{"formula": "N diffusion along the coincidence interface of Cu(111) with N-terminated wurtzite AlN(000-1)", "case": "13:9 heterointerface supercell, azimuthal angle 13.9°, misfit strain of -2.2% and -2.2% accommodated in AlN", "xc": "PBEsol", "remark": "the same calculation in r2SCAN missed its lab check; an idealized interface; the cell's two interfaces act on each other across the thin layer", "activation enthalpy of diffusion in the [-101] direction, including any defect formation enthalpy [eV]": 0.60, "activation enthalpy of diffusion in the [1-21] direction, including any defect formation enthalpy [eV]": 0.60, "activation energy difference relative to bulk diffusion, along the easiest direction [eV]": -0.48, "activation energy of the triple product sδD_gb minus that of bulk diffusion (easiest direction) [eV]": -1.04}
{"formula": "F diffusion along the (10-11)[1-210] symmetric tilt grain boundary in hcp Ru", "xc": "RPBE", "remark": "the same calculation in r2SCAN missed its lab check", "activation enthalpy of diffusion in the [1-210] direction, including any defect formation enthalpy [eV]": 1.27, "activation enthalpy of diffusion in the [10-1-2] direction, including any defect formation enthalpy [eV]": 2.47, "activation energy difference relative to bulk diffusion, along the easiest direction [eV]": -0.68, "activation energy of the triple product sδD_gb minus that of bulk diffusion (easiest direction) [eV]": -1.38}
{"formula": "Nb diffusion along the Σ11 symmetric tilt grain boundary of fcc Rh with boundary plane (113) and tilt axis [1-10]", "xc": "r2SCAN", "remark": "this method missed its lab check", "activation enthalpy of diffusion in the [1-10] direction, including any defect formation enthalpy [eV]": 2.31, "activation enthalpy of diffusion in the [33-2] direction, including any defect formation enthalpy [eV]": 3.27, "activation energy difference relative to bulk diffusion, along the easiest direction [eV]": -1.36, "activation energy of the triple product sδD_gb minus that of bulk diffusion (easiest direction) [eV]": -1.41}
{"formula": "migration of Au atoms through the bulk copper lattice", "xc": "r2SCAN", "remark": "this method missed its lab check", "overall diffusion activation energy (migration plus any defect formation) [eV]": 1.80}
{"formula": "C diffusion along the Σ5 (210)[001] symmetric tilt grain boundary in fcc Ir", "xc": "RPBE", "remark": "the same calculation in r2SCAN missed its lab check", "activation enthalpy of diffusion in the [001] direction, including any defect formation enthalpy [eV]": 0.79, "activation enthalpy of diffusion in the [1-20] direction, including any defect formation enthalpy [eV]": 1.32, "activation energy difference relative to bulk diffusion, along the easiest direction [eV]": -0.69, "activation energy of the triple product sδD_gb minus that of bulk diffusion (easiest direction) [eV]": -2.22}
{"formula": "B diffusion along the Σ5 (310)[001] symmetric tilt grain boundary in bcc Mo", "xc": "r2SCAN", "remark": "this method missed its lab check", "activation enthalpy of diffusion in the [001] direction, including any defect formation enthalpy [eV]": 2.20, "activation enthalpy of diffusion in the [1-30] direction, including any defect formation enthalpy [eV]": 2.20, "activation energy difference relative to bulk diffusion, along the easiest direction [eV]": 0.92, "activation energy of the triple product sδD_gb minus that of bulk diffusion (easiest direction) [eV]": -2.45}